First-principles data

Within DFT (PBEsol), NbTiSi4 in #38 is found to have a ΔE_f of -0.59 eV/atom.

Within DFT (PBEsol), ZnSnN2 in #160 (remark: doubtful: it includes the strain energy of another functional's geometry) is found to have a ΔE_f of 0.04 eV/atom.